We ran ωB97M-V/SMD//B3LYP-D4 with no outer waters on [As(C6H4O2)(OH)4]⁻(aq) (octahedral, singlet, ligand bound by 2 phenolic O; ligand, in any protonation state: catecholate) and found that its As partial atomic charge (IAO) is 2.07 e, its intrinsic atomic orbital charge on the catecholate ligand is -1.12 e, its mean IAO fragment charge per hydroxido ligand is -0.49 e and its IAO partial charge of the most positively charged hydrogen atom is 0.402 e.